DFT results

| crystal | space group | system | theory | result |
|---|---|---|---|---|
| Y2Rh3Al | R-3m | - | r2SCAN | mass per unit volume 8.00 g/cm^3; energy above the convex hull of competing phases 24 meV atom⁻¹; crystal binding energy relative to isolated atoms 5.64 eV atom⁻¹; DOS at EF 0.42 per eV per atom |
| HfSe | P6̄m2 | - | r2SCAN | mass per unit volume 11.06 g/cm^3; energy above the convex hull of competing phases -61 meV atom⁻¹; crystal binding energy relative to isolated atoms 5.78 eV atom⁻¹; DOS at EF 0.06 per eV per atom |
| Zr₄N | Cmce | - | r2SCAN | formation energy -0.83 eV atom⁻¹ |
| CrCoSi₂ | P2₁ | - | r2SCAN | maximum local magnetic moment 0.75 Bohr magnetons; magnetization 0.21 T; unsigned degree of spin polarisation at EF 38 %; FM stabilisation energy against the most favourable competing order 11 meV per magnetic atom |
| SrAl₃Si | I4mm | - | r2SCAN | net spin moment 0.00 μB/atom |
| NaMnTiTe4 | Pm | - | r2SCAN | mass per unit volume 4.98 g/cm^3; energy above the convex hull of competing phases 41 meV atom⁻¹; crystal binding energy relative to isolated atoms 3.33 eV atom⁻¹; DOS at EF 0.32 per eV per atom |
| SiTe | Cmc2₁ | - | r²SCAN+rVV10 | κ_lat along the a axis at room temperature from the phonon Boltzmann equation in r2SCAN 13.24 W m-1 K-1; r2SCAN lattice thermal conductivity κL in the b direction at room temperature from the phonon Boltzmann equation 1.58 W m-1 K-1; c-axis lattice thermal conductivity at room temperature from the Boltzmann transport equation with r2SCAN 13.88 W m-1 K-1; cutoff MFP giving half of the total lattice thermal conductivity at room temperature by the BTE with the r2SCAN meta-GGA 27.9 nm; directionally averaged lattice thermal conductivity κl at room temperature for a monoisotopic composition (Peierls–Boltzmann equation, r2SCAN) 10.07 W m-1 K-1; τ_4ph⁻¹/τ_tot⁻¹ for heat-carrying modes (r2SCAN-BTE, T = 300 K) 9.7 % |
| NiVTe₂ | P3̄m1 | (0001) slab | r²SCAN+rVV10 | vacuum work function 4.89 eV |